Simulation summary

## β-TiCu₄
r2SCAN results
volume: 12.3 Å³/atom

## Ca2 Ga1 La1 N1 (Cmmm, No. 65)
HSE06 results
volume: 24.1 Å³/atom